Crystal, Symmetry, System, Method, Remark, Result, experiment
SnBrI, P3m1, -, rev-vdW-DF2, -, bulk elastic modulus 15 GPa, -
Sn2SiGe3, Imm2, "biaxially strained by +1% in the (001) plane, cell otherwise fixed", DFT (PBEsol), -, theoretical E_g 0.00 eV, -
ordered SnSe0.5Te0.5, P4mm, -, MACE-MPA-0 (machine-learned potential), doubtful: it includes the strain energy of another functional's geometry, formation energy 0.13 eV/atom, -
ScAlBN3, P3m1, -, PET-OMat-S (machine-learned potential), -, volume per atom 10.4 Å³ per atom, -
anatase titanium(IV) oxide, -, "[110], [001] shear strain component = +1.5%", DFT (PBEsol), doubtful: the differences between the cells may be largely numerical noise or rounding, ε_s 48.4, "unstrained TiO2 (anatase, I41/amd): static permittivity 31"
InGa3Al2N6, Cm, -, PET-OMat-S (machine-learned potential), without LO-TO splitting, highest phonon wavenumber at q = 0 (without LO–TO splitting) 722 1/cm, -
zinc monoxide, -, isolated sheet, hybrid DFT (HSE06), -, theoretical E_g 2.21 eV, -
antifluorite sodium monosulfide, Fm-3m, "biaxial ε_∥ = +0.8%, (001) plane", DFT (LDA), -, E(ε) − E(0) 0.566 meV per atom; avg. in-plane stress (+ = tension) 0.519 GPa, -
thallium bismuth diselenide, R-3m, "biaxially strained by +2.4% in the (0001) plane, cell otherwise fixed", PET-OMAD-S (machine-learned potential), -, E(ε) − E(0) 8.711 meV per atom; avg. in-plane stress (+ = tension) 1.919 GPa, -
ordered Pt2Ge0.5Si0.5, P-6m2, -, PET-OMat-S (machine-learned potential), -, second-order elastic constant C11 218.8 GPa; second-order elastic constant C12 305.1 GPa; second-order elastic constant C13 146.8 GPa; second-order elastic constant C33 163.8 GPa; second-order elastic constant C44 49.01 GPa, -
K2PdF4, P4/mmm, -, DFT (PBEsol), -, Hill shear modulus 13.07 GPa; E_Hill 33.13 GPa; second-order elastic constant C11 48.27 GPa; second-order elastic constant C12 11.72 GPa; second-order elastic constant C13 13.11 GPa, -
Al3PAs2, P3m1, -, PET-OMAD-S (machine-learned potential), without LO-TO splitting, highest phonon wavenumber at q = 0 (without LO–TO splitting) 423 1/cm, -
Rh3Al, P-6m2, -, DFT (PBEsol), -, "DOS near E_F (about ±0.2 eV) 1.205 states/eV per atom; Fermi velocity averaged over the Fermi surface 2.977 10⁵ m/s; intraband plasma frequency ω_p (isotropic average) 5.284 eV; bare in-plane plasma frequency ω_p,ab 5.855 eV; c-axis unscreened plasma energy 3.898 eV; ⟨ρλ⟩ (orientational average) 7.424 10⁻¹⁶ Ω m²", -
ordered Al2Se1.5Te1.5, P2/m, "biaxial ε_∥ = -1.5%, (001) plane", DFT (LDA), -, theoretical E_g 0.00 eV, -
BC8 elemental tin, -, -, SevenNet-0 (machine-learned potential), -, energy relative to the diamond cubic phase 50.65 meV per atom, -
L12 Ni3Fe, -, -, DFT (LDA), -, density of states at the Fermi level 0.798 states/eV per atom; Fermi velocity averaged over the Fermi surface 2.978 10⁵ m/s; spin polarization P close to the Fermi level -61.64 %; largest local magnetic moment (spin contribution) 2.829 Bohr magnetons, "ordered moment 3.1 μB (single crystal, for Fe, 300 K, atomically ordered, neutron scattering)"